Q: What does r2SCAN give for a-Co50Fe26Zr9B15 (remark: a learned potential made the glass)?
A: The density is 7.877 g/cm³, the mean coordination is 12.2, the mean bond length is 2.527 Å and the formation energy is -0.0348 eV/atom.

Task: estimate the r2SCAN+rVV10 result for melt-quenched amorphous Ag20Si24S56 (remark: a learned potential made the glass).
Answer: density 3.473 g/cm³, Young's modulus 32.6 GPa, mean coordination 3.44, mean bond length 2.368 Å and formation energy -0.468 eV/atom

Q: What does r2SCAN+rVV10 give for melt-quenched amorphous 70.3ZnO·21.6WO3·8.1Ga2O3 (remark: a learned potential made the glass)?
A: The density is 5.812 g/cm³, the Young's modulus is 69.5 GPa, the mean coordination of the cations is 4.42, the mean bond length is 1.935 Å and the formation energy is -1.84 eV/atom.

Task: estimate the r2SCAN+rVV10 result for melt-quenched amorphous 71ZnO·21.5WO3·7.5Ga2O3 (remark: a learned potential made the glass).
Answer: density 5.902 g/cm³, Young's modulus 72.8 GPa, mean coordination of the cations 4.48, mean bond length 1.940 Å and formation energy -1.86 eV/atom

Task: estimate the r2SCAN result for a-W53Ir30Pt7B10 (remark: a learned potential made the glass).
Answer: density 18.95 g/cm³, mean coordination 11.9, mean bond length 2.747 Å and formation energy 0.0680 eV/atom

Task: estimate the r2SCAN+rVV10 result for melt-quenched amorphous 97.4HfO2·2.6Al2O3 (remark: a learned potential made the glass).
Answer: density 9.187 g/cm³, Young's modulus 157 GPa, mean coordination of the cations 6.34, mean bond length 2.095 Å and formation energy -3.70 eV/atom

Task: estimate the a learned potential result for melt-quenched amorphous 69SiO2·17Al2O3·14SrO.
Answer: density 2.629 g/cm³, number density 69.10 atoms/nm³ and mean coordination of the cations 4.401

Task: estimate the r2SCAN+rVV10 result for melt-quenched amorphous Al0.47B0.34Si0.19O1.478N0.078 (remark: a learned potential made the glass).
Answer: density 2.590 g/cm³, Young's modulus 95.9 GPa, mean coordination of the cations 3.90, mean bond length 1.658 Å and formation energy -2.81 eV/atom

Task: estimate the r2SCAN+rVV10 result for melt-quenched amorphous Sb5P15Te45S35 (remark: a learned potential made the glass).
Answer: density 4.330 g/cm³, Young's modulus 18.7 GPa, mean coordination 2.34, mean bond length 2.484 Å and formation energy -0.0176 eV/atom

Task: estimate the r2SCAN result for a-Fe66Ta6B28 (remark: a learned potential made the glass).
Answer: density 8.184 g/cm³, mean coordination 12.1, mean bond length 2.446 Å and formation energy -0.0369 eV/atom

Task: estimate the r2SCAN+rVV10 result for melt-quenched amorphous 75.8SiO2·24.2Bi2O3 (remark: a learned potential made the glass).
Answer: density 4.986 g/cm³, Young's modulus 51.1 GPa, mean coordination of the cations 4.25, mean bond length 1.873 Å and formation energy -2.40 eV/atom

Task: estimate the a learned potential result for amorphous Si15Ga12S73.
Answer: density 2.096 g/cm³, number density 35.08 atoms/nm³ and mean coordination 2.585

Task: estimate the r2SCAN+rVV10 result for melt-quenched amorphous 88.9TiO2·11.1Nb2O5 (remark: a learned potential made the glass).
Answer: density 4.109 g/cm³, Young's modulus 111 GPa, mean coordination of the cations 5.65, mean bond length 1.951 Å and formation energy -3.19 eV/atom

Task: estimate the r2SCAN+rVV10 result for melt-quenched amorphous 43.3Ta2O5·37.3GeO2·13.4ZnO·6Al2O3 (remark: a learned potential made the glass).
Answer: density 6.416 g/cm³, Young's modulus 84.9 GPa, mean coordination of the cations 5.06, mean bond length 1.904 Å and formation energy -2.63 eV/atom

Q: What does r2SCAN give for a-Co75Ti14B11 (remark: a learned potential made the glass)?
A: The density is 7.876 g/cm³, the mean bond length is 2.498 Å and the formation energy is -0.0343 eV/atom.

Q: What does r2SCAN+rVV10 give for melt-quenched amorphous Ge16Te34S50 (remark: a learned potential made the glass)?
A: The density is 3.887 g/cm³, the Young's modulus is 17.1 GPa, the mean coordination is 2.40, the mean bond length is 2.394 Å and the formation energy is -0.0731 eV/atom.

Task: estimate the a learned potential result for melt-quenched amorphous Ge36As19Te6.3Se38.7.
Answer: density 4.628 g/cm³, number density 35.28 atoms/nm³ and mean coordination 2.935

Task: estimate the r2SCAN+rVV10 result for melt-quenched amorphous As6Te36Se58 (remark: a learned potential made the glass).
Answer: density 4.906 g/cm³, Young's modulus 15.7 GPa, mean coordination 2.16, mean bond length 2.552 Å and formation energy 0.0844 eV/atom

Task: estimate the r2SCAN result for a-Co75Nb10P15 (remark: a learned potential made the glass).
Answer: density 8.367 g/cm³, mean coordination 12.2, mean bond length 2.535 Å and formation energy -0.103 eV/atom

Q: What does r2SCAN+rVV10 give for amorphous Si57Y30Al13 oxynitride with 20% N (remark: a learned potential made the glass)?
A: The density is 3.460 g/cm³, the Young's modulus is 108 GPa, the mean coordination of the cations is 4.73, the mean bond length is 1.942 Å and the formation energy is -2.86 eV/atom.

Task: estimate the r2SCAN+rVV10 result for melt-quenched amorphous Si0.79Al0.13Y0.08O1.048N0.564 (remark: a learned potential made the glass).
Answer: density 2.857 g/cm³, Young's modulus 115 GPa, mean coordination of the cations 4.19, mean bond length 1.780 Å and formation energy -2.31 eV/atom

Task: estimate the r2SCAN+rVV10 result for melt-quenched amorphous 83HfO2·17Nb2O5 (remark: a learned potential made the glass).
Answer: density 8.044 g/cm³, Young's modulus 139 GPa, mean coordination of the cations 6.45, mean bond length 2.082 Å and formation energy -3.46 eV/atom

Task: estimate the r2SCAN+rVV10 result for melt-quenched amorphous 77.8ZnO·11.1In2O3·11.1MgO (remark: a learned potential made the glass).
Answer: density 5.665 g/cm³, Young's modulus 97.0 GPa, mean coordination of the cations 4.38, mean bond length 2.023 Å and formation energy -1.70 eV/atom

Q: What does r2SCAN give for a-Fe40Ni39Hf11B10 (remark: a learned potential made the glass)?
A: The density is 9.276 g/cm³, the mean coordination is 12.2, the mean bond length is 2.552 Å and the formation energy is -0.0748 eV/atom.